{"formula": "aqueous silicon nitride etch step in which water breaks the Si-N bond of the model cluster Si(OH)3-NH2 with the help of F⁻", "case": "3 additional explicit water molecules, 1 M etchant, associative pathway, not the lowest path found", "xc": "DLPNO-CCSD(T)/CBS//B3LYP-D4 plus ωB97M-V/SMD solvation", "remark": "this method missed its lab check; ωB97M-V's Si-N barriers are far below those from measured etch rates", "Gibbs energy barrier at 25 °C (largest rise from the reactants or any minimum reached first) [kJ/mol]": 67.3}
{"formula": "the aqueous cleavage of the Si-O bond of Si(OH)3-OPO(OH)2 (a cluster model of phosphosilicate glass) by F⁻", "case": "3 further explicit waters, etchant at 1 mol/L, associative path", "xc": "r2SCAN-D4/SMD//B3LYP-D4", "remark": "this method missed its lab check", "Gibbs energy barrier at 25 °C (largest rise from the reactants or any minimum reached first) [kJ/mol]": 30.6, "log10 of the Eyring rate per bond in s⁻¹ (25 °C, 1 mol/L of etchant)": 7.4}
{"formula": "the aqueous cleavage of the Si-Ge bond of Si(OSiH3)(GeH3)2-GeH3 (a cluster model of SiGe under its native oxide) by HF", "case": "3 further explicit waters, etchant at 1 mol/L, associative path", "xc": "LC-ωPBE-D3(BJ)/SMD//B3LYP-D4", "remark": "this method missed its lab check; ωB97M-V's barriers for Ge and SiGe are far above those from measured etch rates", "Gibbs energy barrier at 25 °C (largest rise from the reactants or any minimum reached first) [kJ/mol]": 95.7, "log10 of the Eyring rate per bond in s⁻¹ (25 °C, 1 mol/L of etchant)": -4.0}
{"formula": "aqueous reaction Si(OH)3-N(SiH3)2 + OH⁻ (Si–N scission, SiN_x cluster model)", "case": "associative attack at 1 molar etchant, with 3 more water molecules included explicitly", "xc": "ωB97M-V/SMD//B3LYP-D4", "remark": "this method missed its lab check; ωB97M-V's Si-N barriers are far below those from measured etch rates", "Gibbs energy barrier at 25 °C (largest rise from the reactants or any minimum reached first) [kJ/mol]": 68.6, "log10 of the Eyring rate per bond in s⁻¹ (25 °C, 1 mol/L of etchant)": 0.8, "log10 of the second-order Eyring rate constant per bond in L mol⁻¹ s⁻¹ (25 °C, dilute limit)": 4.0}